Calculated properties

ScCa2NaCl8 (space group P2/m, No. 10); r²SCAN+rVV10; energy offset between the first and second valence bands: 0.01 eV
HgCsBr3 (space group C2/c, No. 15); r²SCAN+rVV10; energy offset between the first and second valence bands: 0.05 eV